* SrAl2O4 (strontium aluminate) (space group I-4): DFT (r2SCAN) density ρ 3.34 g/cm^3, cohesive energy of the solid 6.17 eV/atom
* shandite-type Pd3Pb2Se2: DFT (PBEsol) atomic volume 20.9 A^3/atom